Crystal, Symmetry, Method, Remark, Result
monoclinic Co2Ir, Cm, DFT (r2SCAN), -, total magnetic moment per atom 1.44 μ_B/atom
orthorhombic Cs2IrS2, Immm, r²SCAN+rVV10, -, volume 28.2 Å3/atom
monoclinic Tl3Pb2NpS6, C2/m, r²SCAN+rVV10, -, theoretical VBM–CBM gap 0.81 eV
monoclinic MgCd2NpO6, P21/c, DFT (r2SCAN), -, me* (4° from [001]) 7.4 m0; effective electron mass at 4° to the a* axis 10 m0; electron effective mass along the b axis 18 m0
Pd3PtAs8, R-3, DFT (r2SCAN), "metallic, and in good metals electrons carry most of the heat", B/G 1.75; longitudinal sound velocity 5.19 km s⁻¹; shear sound velocity 2.96 km s⁻¹; average sound speed v_avg 3.29 km s⁻¹; TD 372 K; minimum lattice contribution to the thermal conductivity 0.89 W/(m K)
orthorhombic CaYPd2Si4, Amm2, DFT (r2SCAN), -, ΔEf -0.75 eV atom⁻¹
rhombohedral CdMnIn2Cl6, R-3, r²SCAN+U+rVV10, -, site-averaged Mn spin moment (incl. induced contributions) 5 μ_B
trigonal NaAgRuF6, P-31c, DFT (r2SCAN), -, electron effective mass in the ab plane 9.3 m0; electron effective mass along [001] 48 m0
NbMn2, P63/mmc, DFT (r2SCAN), -, maximum ρλ over the transport axes 26.4 ×10⁻¹⁶ Ω m²
monoclinic MnTiO4, P21/c, r²SCAN+U, -, "band gap pressure coefficient 16.7 meV/GPa; theoretical V(dE_g/dV) -3.90 eV; theoretical volume deformation potential of the minimum direct band gap -3.90 eV; relative change in magnetic moment per unit volumetric strain, (dM/M)/(dV/V) 0.57; bulk modulus 233 GPa"
rhombohedral Li4InRh3O8, R-3m, r²SCAN shifted to the HSE06 gap, -, n⊥c (λ = 589 nm) 2.41; c-axis refractive index at 589 nm 2.18
monoclinic CeAc2CoO6, P21/c, r²SCAN+U, -, absolute value of the spin moment μS at the Co site (SOC included) 2.63 μ_B